First-principles data

We ran rev-vdW-DF2 on adsorbed cyclic C(CHCH₃)CHCHCHCH on the NiSi(111) surface exposing both Ni and Si and found that its shortest bond from adsorbate C to surface Si is 1.96 Å and its longest C-C bond length within the adsorbate is 1.53 Å.